First-principles data

LiZrPt2 [Fm-3m], at 6 GPa by PET-OMAD-S (machine-learned potential) -> volume per atom 15.3 Å³/atom
MoW₃Si₈ [C2/m] by DFT-PBE -> volume per atom 13.7 Å³/atom